Calculated properties

Crystal	Symmetry	Case	Method	Remark	Result
amorphous Ga-Zn oxide (Ga:Zn = 2:1)	-	O atom (neighbours Ga at 1.79 Å (which has 4 O), Ga at 1.88 Å (4 O), Ga at 1.98 Å (3 O); 3.05 Å from the defect) at an O vacancy holding one H (charge -1; as H on metal; the missing O was bonded to 3 Ga; nearest metals Ga at 1.5 Å, Ga at 1.7 Å, Ga at 2.1 Å, Zn at 3.6 Å and Ga at 3.6 Å)	r2SCAN ΔSCF	not checked against measurements; a learned potential made the glass; metals trap two of the electrons; without the cell's charged background, about 0.2 eV higher per unit of positive charge	oxygen 1s core-level binding energy minus its mean value in the film without defects -0.14 eV
amorphous In-Ga-Zn oxide (In:Ga:Zn = 1:4:1)	-	O atom (of a hydroxyl; neighbours Ga at 2.03 Å (which has 5 O), In at 2.22 Å (6 O), In at 2.23 Å (5 O); H at 0.963 Å; 0.96 Å from the defect) at interstitial H (charge +1; as a hydroxyl; nearest metals Zn at 2.4 Å, Ga at 2.5 Å, Ga at 2.5 Å, In at 2.7 Å and In at 2.8 Å)	HSE06 ΔSCF on r2SCAN geometries	a learned potential made the glass; without the cell's charged background, about 0.2 eV higher per unit of positive charge	oxygen 1s core-level binding energy minus its mean value in the film without defects 1.72 eV
amorphous oxide with a metal composition of In:Ga:Zn = 3:2:1	-	O atom (of those within 4 Å) whose 1s level changes most at an O vacancy holding one H (charge -1; with two electrons trapped on metals)	r2SCAN ΔSCF	not checked against measurements; a learned potential made the glass; without the cell's charged background, about 0.2 eV higher per unit of positive charge; most sites may ionize in a larger cell; some sites include a lasting rearrangement of the glass; most sites are probably less stable than at charge +1	O 1s core-level shift (CLS) averaged over 32 sites and referenced to the mean O binding energy in the defect-free film -0.31 eV; minimum ΔEB(O 1s) over 32 sites, referenced to the mean for O in the defect-free film -1.04 eV; Eb(O 1s, highest of 32 sites) − Eb(O 1s, defect-free film mean) 0.76 eV; O 1s core-level binding energy shift relative to the O average in the defect-free film, averaged over the 8 sites bonded to 2 In and 1 Ga -0.40 eV; avg. ΔBE(O 1s) (3 sites bonded to 2 In + 1 Ga + 1 Zn, vs. mean O BE of the defect-free film) 0.11 eV; O 1s ⟨ΔEb⟩ over the 4 sites with bonds to 3 In (zero at the mean O binding energy of the film without defects) -0.88 eV
a-In-Ga-O (cation ratio In:Ga = 2:1)	-	O atom (neighbours Ga at 1.87 Å (which has 4 O), Ga at 1.92 Å (5 O), In at 2.10 Å (6 O); 2.48 Å from the defect) at an O vacancy (charge +2; the missing O was bonded to 1 In and 2 Ga; nearest metals Ga at 2.1 Å, In at 2.2 Å, Ga at 2.6 Å, Ga at 2.8 Å and In at 3.6 Å)	LAK ΔSCF on r2SCAN geometries	not checked against measurements; a learned potential made the glass; includes a lasting rearrangement of the glass; without the cell's charged background, about 0.2 eV higher per unit of positive charge	oxygen 1s core-level binding energy minus its mean value in the film without defects 0.48 eV
rhombohedral LaAlO3	R-3c	vacancy of Al next to interstitial H, charge -2, atom: O with 1 H at 0.98 Å, 1 Al at 1.93 Å and 4 La at 2.48 to 2.88 Å, 1.0 Å from the defect	r2SCAN ΔSCF	such values missed their lab check	O 1s XPS chemical shift relative to the defect-free host 1.40 eV; initial-state component of the oxygen 1s XPS chemical shift, referenced to the defect-free host 0.88 eV; core-hole screening component of the oxygen 1s XPS chemical shift vs. the defect-free crystal 0.52 eV
a-HfO2-coated a-InGa3Zn2O8	-	O atom (bonded to 1 N at 1.26 Å and 1 Zn at 1.96 Å with an angle of 110°; bonded to the added N; 0.5 Å into the amorphous InGa3Zn2O8 from the interface) at an O vacancy with added N (charge +4; spin moment 1 μB; 0.3 Å into the amorphous HfO2 from the interface) in a stack	HSE06 ΔSCF	atoms' shifts narrowly missed their lab check; one small model of the interface; the mean of any spin-split line; includes a wider rearrangement of the stack; atoms move off their sites	O 1s binding energy shift relative to the average inside the defect-free amorphous InGa3Zn2O8 1.74 eV
crystalline Si(001) with a nitrided SiO2 overlayer	-	O atom (bonded to 2 Si at 1.61 to 1.65 Å with an angle of 148°; 1.9 Å from the defect's centre; 0.3 Å into the amorphous SiO2 from the interface) at a regular Si-Si bond with added H and OH (charge 0; 1.0 Å into the Si from the interface) in a stack	HSE06 ΔSCF	atoms' shifts narrowly missed their lab check; one small model of the interface	O 1s binding energy shift relative to the average inside the defect-free amorphous SiO2 -0.62 eV
sandwich of non-crystalline Al2O3 between molybdenum (110) slabs enriched in oxygen by 6.2 atoms per nm²	-	O atom (bonded to 4 Al at 1.79 to 2.27 Å; 3.5 Å from the defect's centre; 3.5 Å into the amorphous Al2O3 from the electrode's outer plane) at N on O's site (1.0 Å outside the electrode's outer plane) in a stack	LAK ΔSCF on r2SCAN geometries	atoms' shifts narrowly missed their lab check; one small model of the interface; the stack has a lower, rebuilt form; includes a wider rearrangement of the stack; atoms move off their sites; the shift's zero is unsure by a few tenths of an eV	O 1s core-level shift (CLS) referenced to the average binding energy 3 to 5.5 Å from the metal in amorphous Al2O3 with the defect absent 0.06 eV
a-Al2O3-coated a-InGaZn4O7	-	O atom (bonded to 1 H at 0.98 Å and 2 Al at 1.82 to 1.91 Å; bonded to the added H; 1.8 Å into the amorphous Al2O3 from the interface) at an O vacancy with added 2 H (charge +4; 1.6 Å into the amorphous Al2O3 from the interface) in a stack	HSE06 ΔSCF	atoms' shifts narrowly missed their lab check; one small model of the interface; includes a wider rearrangement of the stack; atoms move off their sites; the passivant doesn't stay bonded at the defect	O 1s binding energy shift relative to the average inside the defect-free amorphous Al2O3 3.26 eV
4H-SiC	P63mc	O on C's site next to Ti on Si's site, 4H polytype, charge +2, on the C site with 4 Si at 1.88 to 1.90 Å and the Si site with 4 C at 1.88 to 1.89 Å, atom: O with 3 Si at 1.95 to 1.97 Å and 1 Ti at 2.05 Å, part of the defect	HSE06 ΔSCF on r2SCAN geometries	such values missed their lab check	O 1s binding energy minus that of oxygen substituting for carbon in charge state +2 0.07 eV
hexagonal lanthana	-	Si–Zr complex (SiLa–ZrLa), charge +2, atom: O with 1 Si at 1.68 Å, 1 Zr at 2.20 Å and 2 La at 2.54 Å, 1.7 Å from the defect	r2SCAN ΔSCF	such values missed their lab check	O 1s binding energy shift with respect to the corresponding site in the pristine bulk 1.62 eV; ΔEB(O 1s) relative to the perfect-crystal O site average 1.75 eV; O 1s BE shift due to initial-state effects, relative to the same lattice site in the pristine bulk 0.94 eV; screening contribution to the O 1s binding-energy shift with respect to the corresponding site in the pristine crystal 0.68 eV
a-Al2O3-coated a-InGa3Zn2O8	-	O atom (bonded to 1 H at 0.97 Å, 1 Zn at 2.01 Å and 1 Sn at 2.02 Å; bonded to the added H and Sn; 1.5 Å into the amorphous InGa3Zn2O8 from the interface) at Sn on Ga's site with added H (charge +2; 0.6 Å into the amorphous InGa3Zn2O8 from the interface) in a stack	HSE06 ΔSCF	atoms' shifts narrowly missed their lab check; one small model of the interface; includes a wider rearrangement of the stack; an unsure alignment	O 1s binding energy shift relative to the average inside the defect-free amorphous InGa3Zn2O8 1.08 eV
sandwich of non-crystalline SiO2 between ruthenium (0001) slabs enriched in oxygen by 1.1 atoms per nm²	-	O atom (bonded to 1 Si at 1.58 Å and 1 La at 2.25 Å with an angle of 110°; bonded to the added La; 3.5 Å into the amorphous SiO2 from the electrode's outer plane) at La on Si's site (2.8 Å into the amorphous SiO2 from the electrode's outer plane) in a stack	r2SCAN ΔSCF	atoms' shifts narrowly missed their lab check; one small model of the interface	defect-induced shift in the O 1s binding energy of the same atom -1.99 eV
amorphous HfO2 on amorphous In3GaZn2O8	-	O atom (bonded to 1 Ga at 1.94 Å, 2 In at 2.20 to 2.24 Å and 1 Hf at 2.37 Å; 4.3 Å from the defect's centre; 1.1 Å into the amorphous In3GaZn2O8 from the interface) at an O vacancy (charge +2; 0.5 Å into the amorphous In3GaZn2O8 from the interface) in a stack	r2SCAN ΔSCF on HSE06 geometries	atoms' shifts narrowly missed their lab check; one small model of the interface; includes a wider rearrangement of the stack	O 1s binding energy shift relative to the average inside the defect-free amorphous In3GaZn2O8 0.71 eV
amorphous oxide with a metal composition of In:Ga:Zn = 4:2:3	-	O atom (neighbours Ga at 1.81 Å (which has 3 O), Ga at 1.84 Å (4 O), Zn at 1.98 Å (4 O); 2.88 Å from the defect) at an O vacancy holding one H (charge -1; as H on metal; the missing O was bonded to 2 In and 1 Ga; nearest metals In at 1.8 Å, In at 1.8 Å, Ga at 2.1 Å, In at 3.1 Å and Ga at 3.2 Å)	HSE06 ΔSCF on r2SCAN geometries	not checked against measurements; a learned potential made the glass; it may ionize in a larger cell; metals trap two of the electrons, and in HSE06 such forms are almost never as stable as charge +1; without the cell's charged background, about 0.2 eV higher per unit of positive charge	oxygen 1s core-level binding energy minus its mean value in the film without defects 0.38 eV
HZO	Pc	La–Mg complex (LaHf–MgHf), polar orthorhombic phase, Hf and Zr in alternate (001) planes, charge -1, atom: O with 1 O at 1.51 Å, 1 Hf at 2.18 Å, 1 Mg at 2.23 Å and 1 Zr at 2.38 Å, 2.2 Å from the defect	r2SCAN ΔSCF	such values missed their lab check	O 1s binding energy shift with respect to the corresponding site in the pristine bulk 2.50 eV; ΔEB(O 1s) relative to the perfect-crystal O site average 2.28 eV; O 1s BE shift due to initial-state effects, relative to the same lattice site in the pristine bulk 2.42 eV; screening contribution to the O 1s binding-energy shift with respect to the corresponding site in the pristine crystal 0.08 eV
amorphous In-Zn oxide (In:Zn = 2:1)	-	O atom (of a hydroxyl; neighbours Zn at 2.10 Å (which has 4 O), In at 2.15 Å (5 O), In at 2.23 Å (5 O); H at 1.016 and 2.27 Å; 1.02 Å from the defect) at two interstitial H from a split H2 (charge 0; as one H on metal and a hydroxyl; the metals nearest to either H are Zn at 1.8 Å, In at 2.0 Å, Zn at 2.5 Å, In at 2.6 Å and In at 2.6 Å)	r2SCAN ΔSCF	a learned potential made the glass	oxygen 1s core-level binding energy minus its mean value in the film without defects 1.99 eV
amorphous Ta2O5 with a surface OH density of 4.7 nm⁻²	-	O atom (in C2H3O2; bonded to C, and to Ta of the surface) of reacted acetic acid (split into C2H3O2 (on Ta) and H (on O)), at a coverage of 0.79/nm²	HSE06 ΔSCF on r2SCAN+rVV10 geometries	not checked against measurements; one small patch, and a learned potential made the glass; the surface is metastable, as it has a lower form; other products may be lower	O 1s core-level shift (CLS) from the line of O bound to C in gas-phase AcOH -1.78 eV
a-SiO2-coated a-InGaZnO4	-	O atom (bonded to 1 Ga at 1.94 Å and 3 Zn at 1.98 to 2.09 Å; 2.9 Å from the defect's centre; 2.2 Å into the amorphous InGaZnO4 from the interface) at interstitial O (charge -2; 1.8 Å into the amorphous InGaZnO4 from the interface) in a stack	r2SCAN ΔSCF on HSE06 geometries	atoms' shifts narrowly missed their lab check; one small model of the interface; includes a wider rearrangement of the stack	defect-induced shift in the O 1s binding energy of the same atom -0.48 eV
cubic yttria	Ia-3	F–Zr complex (FO–ZrY), charge -2, on the Y site with 6 O at 2.25 to 2.33 Å, atom: O with 1 Zr at 2.11 Å and 3 Y at 2.22 to 2.33 Å, 2.1 Å from the defect	PBEsol ΔSCF on r2SCAN geometries	such values missed their lab check; the ground state's spin is unsure	O 1s XPS chemical shift relative to the defect-free host -0.31 eV
SiO2 on the polar planes of Al0.25Ga0.75N	-	O atom (bonded to 1 Si at 1.63 Å and 2 Ga at 1.93 to 2.06 Å; 1.8 Å from the defect's centre; 0.6 Å into the amorphous SiO2 from the interface at the metal face (0001) of Al0.25Ga0.75N) at a Ga dangling bond (backed by three N) with added F (charge 0; at the interface at the metal face (0001) of Al0.25Ga0.75N) in a stack	PBEsol ΔSCF on HSE06 geometries	atoms' shifts narrowly missed their lab check; one small model of the interface; the passivant doesn't stay bonded at the defect; the defect has rebonded away from its first site	O 1s binding energy shift relative to the average inside the defect-free amorphous SiO2 -0.74 eV; O 1s ΔBE (initial-state part, ref. mean BE inside a-SiO2 without the defect) 0.39 eV; final-state contribution to the O 1s core-level shift relative to the mean line inside defect-free amorphous SiO2 -1.13 eV
β-phase Ga2O3(-201) with an amorphous Al2O3 overlayer	-	O atom (bonded to 1 H at 0.96 Å and 3 Ga at 2.02 to 2.10 Å; bonded to the added H; 1.4 Å into the β-Ga2O3 from the interface) at an O vacancy with added 2 H (charge +2; 0.6 Å into the amorphous Al2O3 from the interface) in a stack	PBEsol ΔSCF on HSE06 geometries	atoms' shifts narrowly missed their lab check; one small model of the interface; the glass has partly ordered; atoms move off their sites	ΔBE of the O 1s level relative to the mean β-Ga2O3 line without the defect 1.82 eV; initial-state part of the O 1s shift (relative to the mean line inside the β-Ga2O3 without the defect) 1.14 eV; final-state (screening) part of the O 1s shift (relative to the mean line inside the β-Ga2O3 without the defect) 0.68 eV
alpha-quartz GeO2	P3121	Ti on Ge's site, charge 0, atom: O with 1 Ge at 1.74 Å and 1 Ti at 1.81 Å, 1.8 Å from the defect	HSE06 ΔSCF on r2SCAN geometries	such values missed their lab check	O 1s XPS chemical shift relative to the defect-free host -0.66 eV
amorphous Ga2O3	-	O atom (neighbours Ga at 1.85 Å (which has 5 O), Ga at 1.90 Å (5 O), Ga at 1.94 Å (4 O); 2.62 Å from the defect) at interstitial H (charge -1; as H on metal; nearest metals Ga at 1.7 Å, Ga at 1.8 Å, Ga at 2.6 Å, Ga at 2.9 Å and Ga at 3.2 Å)	r2SCAN ΔSCF	not checked against measurements; a learned potential made the glass; usually not the lowest form at this charge; without the cell's charged background, about 0.2 eV higher per unit of positive charge	oxygen 1s core-level binding energy minus its mean value in the film without defects -0.69 eV
interface model of monoclinic HfO2(001) on a-SiO2	-	O atom (bonded to 1 Si at 1.71 Å and 2 Hf at 2.11 to 2.17 Å; 3.4 Å from the defect's centre; at the interface) at interstitial H (charge +1; 1.5 Å into the amorphous SiO2 from the interface) in a stack	HSE06 ΔSCF	atoms' shifts narrowly missed their lab check; one small model of the interface	O 1s core-level shift relative to the mean binding energy inside the defect-free monoclinic HfO2 0.56 eV
amorphous oxide with a metal composition of In:Ga:Zn = 4:1:1	-	O atom (neighbours Zn at 1.93 Å (which has 4 O), In at 2.11 Å (6 O), In at 2.15 Å (5 O), In at 2.53 Å (4 O); 3.1 Å from the defect) at an O vacancy (charge 0; the missing O was bonded to 4 In; nearest metals In at 1.8 Å, In at 2.1 Å, In at 2.2 Å, In at 2.8 Å and In at 3.5 Å)	r2SCAN ΔSCF	not checked against measurements; a learned potential made the glass; includes a lasting rearrangement of the glass	oxygen 1s core-level binding energy minus its mean value in the film without defects -0.01 eV
amorphous oxide with a metal composition of In:Ga:Zn = 2:3:1	-	O atom (neighbours Ga at 1.82 Å (which has 4 O), Ga at 1.84 Å (4 O), In at 2.25 Å (6 O)), quenched, defect-free, sample ID 3	HSE06 ΔSCF on r2SCAN geometries	not checked against measurements; a learned potential made the glass	oxygen 1s core-level binding energy minus its mean value in the film without defects 0.04 eV
a-Ga-Zn-O (cation ratio Ga:Zn = 1:5)	-	O atom (of a hydroxyl; neighbours Zn at 1.99 Å (which has 4 O), Zn at 1.99 Å (4 O), Zn at 2.03 Å (4 O); H at 0.966 Å; 0.97 Å from the defect) at an O vacancy holding two H (charge +2; as one H on metal and a hydroxyl; the missing O was bonded to 2 Ga and 1 Zn; nearest metals Ga at 1.7 Å, Zn at 2.0 Å, Ga at 2.9 Å, Zn at 3.0 Å and Ga at 3.3 Å)	HSE06 ΔSCF on r2SCAN geometries	a learned potential made the glass; without the cell's charged background, about 0.2 eV higher per unit of positive charge	oxygen 1s core-level binding energy minus its mean value in the film without defects 2.10 eV
GeO2 on Ge(001) (model 2)	-	O atom (bonded to 2 Ge at 1.75 Å with an angle of 123°; 3.7 Å from the defect's centre; 1.8 Å into the amorphous GeO2 from the interface) at a Ge dangling bond (backed by three Ge) (charge 0; spin moment 1 μB; at the interface) in a stack	r2SCAN ΔSCF on HSE06 geometries	atoms' shifts narrowly missed their lab check; one small model of the interface; the mean of any spin-split line	defect-induced shift in the O 1s binding energy of the same atom -0.13 eV
hydroxylated monoclinic HfO2 (-111) facet with 2.3 terminal OH and 2.3 μ-OH groups per nm²	-	O atom (in C6H14O2Ti; bonded to C and Ti, and to Hf of the surface) of the adsorbed product of the step O-H* + O-Ti(OiPr)3* → (O)2Ti(OiPr)2* + iPrOH (earlier: Ti(OiPr)4 binds at O-H and loses OiPr as iPrOH), at a coverage of 0.76/nm²	PBEsol ΔSCF on r2SCAN+rVV10 geometries	not checked against measurements; the product may have lower forms	oxygen 1s core-level binding-energy shift relative to O bonded to C and Ti in gaseous Ti(OiPr)4 -0.40 eV
amorphous InGaZnO4 of low density (4.75 g/cm³)	-	O atom (neighbours In at 2.08 Å (which has 4 O), In at 2.10 Å (4 O), In at 2.17 Å (5 O); 2.58 Å from the defect) at an O vacancy holding one H (charge +1; as H on metal; the missing O was bonded to 2 In and 1 Ga; nearest metals Ga at 1.7 Å, In at 2.2 Å, In at 2.3 Å, Ga at 3.0 Å and Zn at 3.1 Å)	HSE06 ΔSCF on r2SCAN geometries	not checked against measurements; a learned potential made the glass; without the cell's charged background, about 0.2 eV higher per unit of positive charge	oxygen 1s core-level binding energy minus its mean value in the film without defects -0.08 eV
fluorinated ZnO(10-10) surface of wurtzite, 11.9 F per nm²	-	O atom (bonded to H and C; donating an H bond to O) of intact adsorbed hexafluoroacetylacetone (enol), at a coverage of 0.75/nm²	HSE06 ΔSCF on r2SCAN+rVV10 geometries	not checked against measurements; the surface is metastable, as it has a lower form; at best metastable, as a reacted form is lower; a bond of the surface opens; less sure, as electrons probably drifted into a level that the hole pulls down	O 1s BE shift vs. O bound to H and C in Hhfac vapor 0.64 eV